First-principles data

r2SCAN + one-dimensional multiphonon theory with HSE06 coupling run on hexagonal lanthanum(III) oxide [P-3m1], O-site vacancy, O site with La coordination number 6 and average bond distance 2.73 Å, supercell moment 0 μB for charge +2, 1 μB for charge +1, metastable atomic arrangement for charge +2 (remark: other routes probably dominate; depends on where the coupling is taken; such values missed their lab check badly, and real capture can be far faster) finished: electron capture cross section by direct multiphonon emission at 300 K for the defect in charge state +2 = 4.4e-17 cm²
transition-state theory on PBE0-D3(BJ) on r2SCAN+rVV10 geometries run on amorphous fluorinated silicon oxide (SiOF) with 7 at.% fluorine (simulation cell Si36F8O68), one Cl2 molecule (remark: not checked against measurements; the glass is a bond-switching model; uncertain by an order of magnitude or more; a real film may be far more permeable) finished: log10 permeability in mol/(m s Pa) at 200 °C (dilute-gas limit, median of 5 cells) = -27.7, log10 permeability in mol/(m s Pa) at 400 °C (dilute-gas limit, median of 5 cells) = -24.2, log10 permeability in mol/(m s Pa) at 900 °C (dilute-gas limit, median of 5 cells) = -20.6